| Crystal | Symmetry | Case | Method | Remark | Result |
|---|---|---|---|---|---|
| cubic InCa3N | Pm-3m, #221 | - | GGA-PBEsol | - | cell volume per atom 23.2 Å³ per atom |
| monoclinic InNaSTe | Cc, #9 | - | LDA | doubtful: it includes the strain energy of another functional's geometry | formation energy from the elements -0.71 eV atom⁻¹ |
| tetragonal OsBeGe | I4mm, #107 | - | r²SCAN | without LO-TO splitting | maximum zone-center phonon frequency (no LO-TO splitting) 487 cm^-1 |
| tetragonal AgLiSO4 | I-4, #82 | - | HSE | - | formation energy from the elements -1.53 eV atom⁻¹ |
| tetragonal ZnNiV4 | P4/mmm, #123 | - | LDA | - | density of states within about 0.4 eV of the Fermi energy 0.955 states/eV per atom |
| orthorhombic CuAu5 | Pmmm, #47 | - | GGA-PBEsol | - | resistivity ρ at 300 K 2.8 μΩ cm |
| tetragonal Ga2Cu2La | I4/mmm, #139 | - | HSE | - | formation energy from the elements -0.49 eV atom⁻¹ |
| orthorhombic Cd3ZnAu4La2 | C222, #21 | - | LDA | doubtful: it includes the strain energy of another functional's geometry | formation energy from the elements -0.51 eV atom⁻¹ |
| orthorhombic CaRb2ClI3 | Immm, #71 | - | MACE-MPA-0 (machine-learned potential) | - | Debye temperature from elastic constants 124.8 K |
| Fe3GaPb2 | P6/mmm | - | MACE-MPA-0 (machine-learned potential) | - | arithmetic mean of the Voigt and Reuss shear moduli 39.50 GPa; modulus of elasticity (Hill average) 103.1 GPa; C11 168.5 GPa; C12 95.01 GPa; C13 39.30 GPa; C33 132.6 GPa |
| Ag2ZnSiS2Se2 | Fmm2 | on the lattice of Ag2CdSiS2Se2 | TASK | - | calculated energy gap 1.65 eV |
| orthorhombic InI | Cmme, #67 | - | HSE06+D3(BJ) | - | calculated energy gap 0.00 eV |
| MgZn4Te4Se | I-4 | - | r²SCAN | - | effective mass of electrons 0.13 mₑ |
| tetragonal TiHgCu2S4 | I-42m, #121 | - | N12 | - | lowest q = 0 optical phonon frequency ν_opt (minus sign if imaginary) 46.37 cm^-1 |
| monoclinic Au2K3CsAs2 | Pm, #6 | - | GGA-PBEsol | - | calculated energy gap 0.85 eV |
| monoclinic GaAl3Te2SeS | Cm, #8 | - | r2SCAN+D3(BJ) | - | formation energy from the elements -0.63 eV atom⁻¹ |
| Hf2Al | I4/mcm | on the lattice of Hf2Si | GGA-PBEsol | - | density of states within about 0.2 eV of the Fermi energy 0.966 states/eV per atom |
| tetragonal Al2RuNi | I-4m2, #119 | - | MACE-MPA-0 (machine-learned potential) | - | lowest q = 0 optical phonon frequency ν_opt (minus sign if imaginary) 134.8 cm^-1 |
| hexagonal In3Rh2Sc3 | P-62m, #189 | - | GGA-PBEsol | - | formation energy from the elements -0.70 eV atom⁻¹ |
| alpha-MgCl2 | R-3m | +1.8% shear strain between [1-100] and [11-20] | HSE06+D3 | - | lowest q = 0 optical phonon frequency ν_opt (minus sign if imaginary) 154.6 cm^-1 |
| trigonal AlGa2P2As | P3m1, #156 | - | r²SCAN | - | a 3.908 Å; length of lattice vector c 9.574 Å; ρ_calc 3.977 g/cm^3; average nearest-neighbor distance ⟨d_NN⟩ 2.375 Å; d_min(Al–first shell) 2.365 Å; distance from aluminum to the furthest atom in its first coordination sphere 2.415 Å |
| alpha-GeTe | R3m, #160 | +1% biaxial strain in the (0001) plane, other dimensions held | GGA-PBEsol | - | strain energy 2.007 meV per atom; average in-plane normal stress (+ tensile, − compressive) 1.202 GPa |
| monoclinic Cu2La2Mg2Si3Ge | C2, #5 | - | vdW-DF2 | - | cell volume per atom 21.0 Å³ per atom |
| orthorhombic Zn2HgS2Se | Imm2, #44 | - | HSE | - | cell volume per atom 22.8 Å³ per atom |